DFT results

[WC] Al4TeSe2S, 2D sheet (remark: doubtful): ionization potential = 5.49 eV
[DFT (PBE)] Ge4NH4Br, 2D sheet (remark: doubtful): ionization potential = 4.45 eV
[r2SCAN meta-GGA] Bi2Se2Te, 2D sheet: ionization potential = 6.09 eV
[DFT (PBEsol)] ordered W0.5Mo0.5Te2, 2D sheet: ionization potential = 4.87 eV
[revPBE] Bi2P2SeS3Te2, 2D sheet (remark: doubtful): ionization potential = 5.35 eV
[r2SCAN meta-GGA] Hf2TiSe6, 2D sheet, -1% uniaxial strain along a shortest lattice vector: ionization potential = 5.66 eV
[DFT (PBE)] GeSb2Te4, 2D sheet (remark: doubtful): ionization potential = 4.60 eV
[r2SCAN meta-GGA] CNH6F, 2D sheet (remark: doubtful): ionization potential = 7.98 eV
[r2SCAN meta-GGA] Sb2Se3, 2D sheet: ionization potential = 5.67 eV
[PBE+D3(BJ)] GaAlTe2, sheet (remark: doubtful): ionization potential = 5.43 eV
[HSE06 hybrid DFT] SnHfS2Se2, 2D sheet (remark: doubtful: the step to a band edge, which was taken from another method's bands, may not hold here): ionization potential = 6.48 eV
[DFT (PBEsol)] MoCl3, sheet, +3.6% biaxial strain in its plane: ionization potential = 5.32 eV
[WC] ZnCl2, sheet: ionization potential = 7.75 eV
[r2SCAN meta-GGA] SnO, sheet, +6% biaxial strain in its plane: ionization potential = 5.34 eV
[rSCAN] ordered GeTe0.5Se0.5, 2D sheet (remark: doubtful): ionization potential = 4.53 eV
[HSE06+D3(BJ)] GaGeTe, 2D sheet: ionization potential = 5.35 eV
[DFT (PBE)] WSSe, 2D sheet (remark: doubtful): ionization potential = 5.03 eV
[SCAN] CdCl2, 2D sheet: ionization potential = 8.38 eV
[DFT (PBEsol)] GeBiSbS4, 2D sheet (remark: doubtful): ionization potential = 5.76 eV
[DFT-LDA] Pt3TeS2Se3, 2D sheet: ionization potential = 5.87 eV
[DFT (PBE)] BiSbSeTe2, 2D sheet (remark: doubtful): ionization potential = 5.29 eV
[revPBE] MoS2, 2D sheet, -1.6% biaxial strain in its plane: ionization potential = 5.74 eV
[DFT (PBE)] Sb2Se2Te, 2D sheet, +1.5% biaxial strain in its plane (remark: doubtful): ionization potential = 5.61 eV
[r2SCAN meta-GGA] SnSiCS, 2D sheet (remark: doubtful): ionization potential = 4.29 eV
[r2SCAN meta-GGA] PtSe2, 2D sheet: ionization potential = 5.95 eV
[DFT (PBEsol)] ordered In0.5Ga0.5Se, 2D sheet (remark: doubtful): ionization potential = 6.07 eV
[PBE+D3(BJ)] BiInS3, 2D sheet (remark: doubtful): ionization potential = 6.22 eV
[DFT (PBEsol)] CrGeTe3, 2D sheet, +1.2% biaxial strain in its plane: ionization potential = 5.03 eV
[DFT-LDA] WSe2, 2D sheet, on the lattice of WS2: ionization potential = 5.24 eV
[DFT (PBEsol)] InBiSb4Se6Te3, sheet, +2.4% biaxial strain in its plane (remark: doubtful): ionization potential = 5.52 eV
[DFT (PBE)] ordered InTe0.5Se0.5, 2D sheet (remark: doubtful): ionization potential = 5.44 eV
[r2SCAN meta-GGA] ScCl3, 2D sheet, on the lattice of FeCl3: ionization potential = 8.41 eV